compound & space group & system & theory & remark & result \\
\hline
wurtzite AlN & - & Na-for-Al substitution, charge +1, spin 3/2, about C3v symmetry, nucleus: Al with 4 N at 1.87 to 1.88 Å, 1.88 Å from the atom with the most spin, mean of 6 alike & r2SCAN on HSE06 geometries & the isotropic part lacks core polarization & ²⁷Al isotropic hyperfine coupling constant -8.94 MHz; ²⁷Al dipolar hyperfine coupling b (A$_∥$ = a$_{iso}$ + 2b) 0.24 MHz \\
a Ge dangling bond (backed by two Ge and one O) with added NH2 near the interface of GeO2 on Ge(001) & - & 0.8 Å into the Ge from interface 1 & HSE06 hybrid DFT & one site in one model; shallow levels aren't counted; a lower structure may be missing; the passivant also bonds to other atoms; its depth differs with its charge & stable defect charge state q from VBM to CBM of Ge 0.00 e \\
gaseous TiCl4(PH3) & - & name: tetrachloro(phosphine)titanium & ωB97M-V//ωB97X-D3(BJ) & - & energy change of the anion on relaxation from the neutral geometry (anion consists of weakly bound fragments) -0.52 eV \\
Ru(dmbd)(CO)3 adsorbed on Ru(10-15) precovered with 5.9 O per nm² & - & 1.69 nm² cell, dmbd: 2,3-dimethylbutadiene & rev-vdW-DF2 & the search may have missed a lower arrangement of the layer & shortest Ru_ads–Ru_surf distance 2.80 Å; minimum bond length from adsorbed-species carbon to surface ruthenium 1.97 Å; minimum bond length from adsorbed-species oxygen to surface ruthenium 2.19 Å; longest Ru-C bond length in the adsorbate 2.30 Å; largest C-C bond length inside the adsorbate 1.50 Å; longest C-O bond length in the adsorbate 1.31 Å \\
ZnS (wurtzite), Ca content 8.33% of cation sites & - & stress-free, one quasi-random Zn44Ca4S48 cell & r2SCAN meta-GGA & not checked against measurements & lattice constant a 3.871 Å; cell length c 6.277 Å \\
AlP & F-43m & in tension along [100], other stresses relaxed & DFT (PBEsol) & - & σ$_{true}$ (tension, ε = 15%) 15.8 GPa; σ$_{true}$ (tension, ε = 17.5%) 18.6 GPa; σ$_{true}$ (tension, ε = 20%) 21.4 GPa; σ$_{true}$ (tension, ε = 22.5%) 24.0 GPa; σ$_{true}$ (tension, ε = 25%) 26.3 GPa; σ$_{true}$ (tension, ε = 27.5%) 28.2 GPa \\
polar Pca2₁ phase of Hf$_{0.5}$Zr$_{0.5}$O$_2$ with 6.25 cat.% Er and compensating vacancies on 1.56% of O sites & - & (001) film at +2% biaxial strain, one quasi-random Hf15Zr15Er2O63 cell, uniform polarization reversal through the tetragonal structure & DFT-LDA & not checked against measurements; the tetragonal structure is no minimum here, so the path may pass by others & polarization reversal barrier 45.7 meV per formula unit; energy of the switched state referenced to the as-built state, dopants staying on the same sites 11.8 meV per formula unit; c-axis spontaneous polarization, half the polarization change on switching 46.3 μC cm⁻² \\
Ti at the coincidence interface of Ru(0001) with N-terminated WC-type TaN(0001) & - & one solute atom per 1.01 nm², matched at 16:13 surface cells, rotated by 13.9°, TaN strained by 2.2% and 2.2% & r2SCAN meta-GGA & this method missed its lab check; an idealized interface, with no sites tried inside the TaN; the fracture surfaces are metastable & Rice-Wang embrittlement energy per solute atom, signed negative for embrittlers and positive for cohesion enhancers, solute ending up on the Ru fracture surface 1.72 eV; Δ(2γ_int), solute on the Ru fracture surface 0.27 J/m^2 \\
initially clean W(110) surface with F at a coverage of 3.5 × 10¹⁴ cm⁻² & - & recoil ejection of WF from the surface, kick along the outward normal to the group WF as a whole with ligands that it shared with its neighbours, which has 10 W-W and 1 F-W bonds to the surface and whose W lies 1.57 Å below the highest atom, 0.85 nm² cell at 0 K, one trajectory after a recoil of 11.69 eV & r2SCAN molecular dynamics & - & potential energy change at 16.15 fs 1.22 eV; potential energy change at 33.42 fs 2.67 eV; potential energy change at 49.95 fs 4.01 eV; potential energy change at 72.26 fs 5.88 eV; potential energy change at 96.81 fs 7.22 eV; potential energy change at 131.26 fs 9.16 eV \\
diffusion of the interstitial C along the coincidence interface of tetragonal MoSi2(110) with N-terminated wurtzite AlN(000-1) & - & matched at 4:9 surface cells, rotated by 0.1°, AlN strained by -2.8% and -3.1% & DFT (PBEsol) & the same calculation in r2SCAN missed its lab check; an idealized interface & migration barrier along [$\bar{1}$11] 1.17 eV; migration energy barrier for the in-plane direction perpendicular to [$\bar{1}$11] 1.17 eV; excess migration barrier over bulk for the easiest direction 0.77 eV; migration barrier in the easiest direction minus the bulk's, plus the segregation energy -2.57 eV \\
hexagonal SiC & P6$_3$mc, no. 186 & Mg_Si at an a-type edge threading dislocation, 4H polytype, Burgers vector 1/3⟨11-20⟩, line along [0001], glide plane (1-100), lowest core structure found, one defect per 10.1 Å of line & r2SCAN meta-GGA & - & shortest bond length of Mg at the dislocation core in the 0 charge state 2.18 Å; q_Löwdin(Mg) at the dislocation core, defect charge q = 0 1.53 e; lowest-energy site to core center distance (q = 0) 0.9 Å; Voronoi excess volume, before segregation, of its most favourable core site at charge 0 36.3 % \\
zinc blende CdS & - & Fe in an interstitial position, in the growth that favours it most, with chemical potentials relative to the elements of 0 eV for Fe & r2SCAN with HSE06 band edges & a lower state may be missing; an unsure finite-size correction; not checked against measurements & formation energy at the VBM for charge state +3 -1.56 eV \\
a Si vacancy near the interface of SiO2 on relaxed Si0.5Ge0.5(001) & - & 4.9 Å into the Si0.5Ge0.5 from interface 2, at a site bonded to 2 Ge + 2 Si & TASK & one site in one model; shallow levels aren't counted; the defect moves or rebonds away from this site; its rebonding leaves an atom further out short of a bond & stable charge state at the VBM of Si$_{0.5}$Ge$_{0.5}$ 0.00 e; stable charge state for the Fermi level at the Si$_{0.5}$Ge$_{0.5}$ conduction band minimum -2 e \\
β-Si3N4(0001) with 6.0 NH2 and 6.0 NH per nm² & - & etch step (*N)2(*NH)SiF + HF(g) + HF(g) → (*N)(*NH)SiF2 + *NH + HF(g) (HF breaking the Si-N back bond (to *N), with a second HF as the proton's relay), 1.50 nm² cell & r2SCAN+rVV10 & a proton is already shared or passed in the adsorbed state & zero-point correction to the joint adsorption energy of both molecules before they react 0.17 eV \\
Ti2CN & I41/amd & F trapped at a vacancy of C, F next to 6 Ti, one N atom moved from its own site to a site of C, including the vacancy's formation, F taken from HF with release of H2, removed C referred to the pure element & r2SCAN meta-GGA & not checked against measurements & solution energy E$_{sol}$ excluding zero-point energy 0.06 eV; ZPE-corrected solution energy 0.00 eV \\
amorphous gallium zinc oxide (Ga:Zn = 2:1 in atomic ratio) with interstitial hydrogen & - & 168-atom sample no. 7, Fermi level at the conduction band minimum, against ½H2 & HISS & a learned potential made the glass; not checked against measurements & ΔE$_f$ of the most stable configuration among the sites, q = +1 -0.11 eV \\
NH$_2$ on α-cristobalite SiO$_2$(101) with 4.9 Cl/nm² & - & coverage 0.61 per nm², intact & ωB97M-V//r2SCAN+rVV10 & not checked against measurements; at best metastable, as a reacted form is lower in r2SCAN+rVV10 & adsorption energy (negative if bound) -0.19 eV \\
adsorbate-free monoclinic HfO$_2$(001) surface & - & ordered monolayer of the carboxylic acid C12H24O3 (R-COOH → RCOO* + H*, R = 11-hydroxyundecyl, H* on a surface anion), 3.79 molecules per nm², 1 per cell & rev-vdW-DF2 & this kind of calculation missed its lab check; includes a rearrangement of the surface & film thickness from the topmost atom of the uncoated substrate to the topmost atom of the monolayer, ignoring hydrogen 11.0 Å \\
reaction ScCp2Cl* → Sc(cyclo[CCHCHCHCH])CpCl* + H* on Al/Sc-terminated Al3Sc(111) precovered with 2.5 (Cp) per nm² & - & 2.03 nm² cell & optB88-vdW//rev-vdW-DF2 & the same calculation in rev-vdW-DF2 missed its lab check on clean surfaces' barriers; an adsorbed state may be short-lived; the surface itself rearranges & reaction barrier measured from the adsorbed reactant 1.20 eV \\
trigonal Nb$_2$N & P$\bar{3}$1m, no. 162 & vacancy-assisted Mn migration, on Nb's site, paired with a vacancy of Nb & optB86b-vdW on r2SCAN geometries & - & μ(Mn) in the lowest-energy state 2.58 Bohr magnetons \\
N,H-codoped polar orthorhombic HfO$_2$ (Pca2_1) with N on 3.12% and H on 3.12% of the anion sites & - & stress-free, Hf32O60N2H2 cell, single domain, axis 1 the long one and 3 along the polarization as counted from fluorite & r2SCAN meta-GGA & not checked against measurements & piezo coefficient d33 -0.8 pm/V; piezo coefficient d31 -3.3 pm/V; piezo coefficient d32 -1.8 pm/V; piezo coefficient d15 -3.2 pm/V; piezo coefficient d24 6.0 pm/V; thin-film piezoelectric coefficient d33,f along c, substrate-clamped -2.32 pm/V \\
amorphous GeSe & - & reaction Ge-Ge + HCl → Ge-Cl + H-Ge of one molecule with one Ge-Ge bond, mean over 3 typical bonds & PBE0-D3(BJ) on r2SCAN+rVV10 geometries & barely checked against measurements; a learned potential made the glass; probably about 0.2 eV too low, to judge by coupled cluster on molecules; many such bonds gave no path; at some sites a higher saddle may lie on the way & relative TS energy ΔE$_{TS}$ (w.r.t. the gas-phase reactant and guest-free glass) 1.77 eV; reaction barrier measured from the molecule's most stable state beside the bond 1.59 eV \\
Sc$_2$O$_3$ in the amorphous state & - & one N2 molecule & PBE0-D3(BJ) on r2SCAN+rVV10 geometries & not checked against measurements; a learned potential made the glass; for the intact gas, which may also react with the glass & solution energy E$_{sol}$ at the lowest-energy site (gas-phase reference, negative = bound, median over 5 simulation cells) 1.85 eV \\
reaction Rh(MeCp)(chd)* → Rh(cyclo[C(CH2)CHCHCHCH])(chd)* + H* on Rh(111) precovered with 7.6 O per nm² & - & 1.57 nm² cell, chd: 1,3-cyclohexadiene & harmonic transition-state theory on rev-vdW-DF2 & this method missed its lab check on clean surfaces' barriers; includes a transfer of charge that depends on the cell, and is probably overstated; the layer has a lower arrangement that the search missed; the barrier may be too high, as the path starts above the reactants' lowest state; the layer rearranges into a higher form than its reference, and a lower one may exist; the search may have missed a lower arrangement of the layer; may be too fast, as any rise to the separated fragments isn't counted & base-10 logarithm of the forward reaction rate constant in s⁻¹ at 200 °C 4.5; base-10 logarithm of the forward reaction rate constant in s⁻¹ at 300 °C 5.8; base-10 logarithm of the forward reaction rate constant in s⁻¹ at 400 °C 6.8 \\
zinc blende InP & - & Ta-for-In substitution, net spin 0 μB at charge +2 and 1 μB at charge +1 & HISS & such values missed their lab check & emission FWHM at 0 K for electron capture in charge state +2 0.16 eV; full width at half maximum of the emission band at 0 K for hole capture at charge +1 0.16 eV \\
zincite (ZnO) & - & Ag-for-Zn substitution neighboring H in an interstitial position, charge +1, spin 1/2, about Cs symmetry, nucleus: O with 3 Zn at 2.01 Å and 1 Ag at 2.17 Å, 2.17 Å from the atom with the most spin & HSE06 hybrid DFT & sensitive to the k-mesh & ¹⁷O isotropic hyperfine coupling constant -55.7 MHz; electron–nuclear dipolar coupling constant T for ¹⁷O (A∥ = A$_{iso}$ + 2T) -39.5 MHz; oxygen-17 quadrupole coupling constant (QCC) -4.77 MHz; EFG asymmetry (V$_{xx}$ − V$_{yy}$)/V$_{zz}$ 0.01; local spin population from Voronoi analysis 0.239 electrons; PAW-sphere s spin population of the atom 0.008 electrons \\
amorphous Si$_{40}$C$_{44}$H$_{60}$ (SiC:H, [H] = 42 at.%) & - & reaction Si-Si + CH3OH → Si-OCH3 + H-Si of one molecule with one Si-Si bond, at one 2.38 Å bond picked as typical, with the attacked Si bonded to 3 C and 1 Si, and the leaving Si to 3 C and 1 Si at angles of 97°, 109° and 115° to the bond, in the product & r2SCAN+rVV10 & the glass is a bond-switching model; other bonds change too & separation between the attacked Si and the departing Si 3.09 Å; Si–O distance (attacked atom to the molecule's O) 1.72 Å; separation between the incoming molecule's O and the transferred H 2.70 Å; r(leaving Si···transferred H) 1.54 Å \\
the aqueous cleavage of the Si-N bond of Si(NH2)F2-N(SiH3)2 (a cluster model of silicon nitride) by OH⁻ with N(CH3)4⁺ & - & 3 further explicit waters, etchant at 1 mol/L, its parts already together, associative path & ωB97M-V/C-PCM//B3LYP-D4 & this method missed its lab check & Gibbs free energy of association of the separated reactants into the reactant complex at 25 °C 24.9 kJ/mol; ΔG‡(TS1) vs. separated reactants (Si–O formation + H transfer, 25 °C) 34.4 kJ/mol; free energy of intermediate 1 (adduct) at 25 °C with respect to the separated reactants -67.8 kJ/mol; ΔG(TS2) vs. separated reactants (Si–O formation, 2 H transfers, 25 °C) 8.7 kJ/mol; relative free energy at 25 °C of the adduct formed as the second intermediate, with the sum of the isolated reactants set to zero -67.0 kJ/mol; Gibbs free energy of the third intermediate (adduct) relative to the separated reactants at 25 °C -5.7 kJ/mol \\
initial complex formed between AlF$_3$ and CH$_3$SH in the gas phase before protolytic cleavage to Al(CH$_3$S)F$_2$ and HF & - & singlet & r2SCAN-D4//ωB97X-D3(BJ) & not checked against measurements & H$_{rel}$ (298 K, separated reactants as zero) -111.4 kJ/mol \\
clean NiO(100) slab & - & etch step CH2F2(g) → CH2F (on 1 Ni and 1 O) + F (on 1 Ni) (CH2F2 breaking its C-F bond), 1.38 nm² cell & RPBE//r2SCAN+rVV10 & not checked against measurements; a lower path may exist; no Hubbard U & intrinsic barrier from the adsorbed state 2.13 eV; relative energy of the transition state, with the separated reactants as zero 2.40 eV; reverse reaction barrier 1.96 eV; overall energy barrier (largest energy rise from any state to any later state) 2.40 eV \\
hydroxylated cubic bixbyite In$_2$O$_3$(111) (3.4 bridging OH/nm²) & - & O atom (in HOZn; bonded to H and Zn; accepting an H bond from O) of the adsorbed product of the step O-ZnEt* + H2O → O-Zn(OH)* + C2H6 (earlier: ZnEt2 binds at O-H and loses Et as C2H6), coverage 0.56 per nm² & PBEsol ΔSCF on r2SCAN+rVV10 geometries & not checked against measurements; the product may have lower forms & oxygen 1s core-electron binding energy shift (ΔCEBE) from O bonded to 2 H in gaseous H$_2$O -3.64 eV \\
AlH2Cp adsorbed on Al-terminated D023-ZrAl3(110) & - & - & detailed balance with unit sticking on rev-vdW-DF2 & this method missed its lab check on binding energies & log10 k$_{des}$ (s⁻¹) at 200 °C -7.6; log10 k$_{des}$ (s⁻¹) at 300 °C -3.2; log10 k$_{des}$ (s⁻¹) at 400 °C -0.1 \\